When Hf5C4Se (space group R-3m) is calculated with PBEsol, the energy of formation is -1.05 eV per atom.